DFT results

With GGA-PBE, we obtain for ZnSO$_4$ [F-43m] (at 1.5 GPa) a mean electron effective mass of 0.52 electron masses.

Calculations on W$_2$MoO$_9$ [Cmmm] (+2.4% biaxial strain in the (001) plane) with GGA-PBEsol (remark: doubtful: the gap is so narrow that the bands may be inverted) yield a mean electron effective mass of 0.23 electron masses.

Calculations on a 2D sheet of TiPt$_2$S$_2$Se$_4$ (+1% uniaxial strain along a shortest lattice vector) with LDA (remark: doubtful: the k-points may have missed a band edge, or a crossing of bands) yield a mean electron effective mass of 1.05 electron masses.

With GLLB-SC, we obtain for Sr$_2$SnS$_4$ [Ama2] (-2% uniaxial strain along [100]) a mean electron effective mass of 0.61 electron masses.

Calculations on KNaLi$_2$Se$_2$ [P4mm] with SCAN yield a mean electron effective mass of 0.29 electron masses.

With SCAN, we obtain for ScInN2 [Pmm2] (-1.5% biaxial strain in the (001) plane) a mean electron effective mass of 0.43 electron masses.

Calculations on BaYbMg$_4$Bi$_4$ [C2/m] with GGA-PBEsol yield a mean electron effective mass of 0.03 electron masses.

Calculations on ScGaAl2N4 [Pm] with GGA-PBE yield a mean electron effective mass of 0.32 electron masses.

With LDA, we obtain for CsO$_3$Cl [P2$_1$/m] (remark: doubtful) a mean electron effective mass of 2.14 electron masses.

Calculations on cubic perovskite SrZrO$_3$ (+2% biaxial strain in the (111) plane) with GGA-PBEsol yield a mean electron effective mass of 0.48 electron masses.

With GGA-PBEsol, we obtain for LiNbCl$_6$ [R-3] (-0.8% uniaxial strain along [0001]) a mean electron effective mass of 1.44 electron masses.

With GGA-PBEsol, we obtain for Cd$_3$Mg$_4$S$_4$Se$_3$ [R3m] (remark: doubtful: the differences between the cells may be largely numerical noise or rounding) a mean electron effective mass of 0.17 electron masses.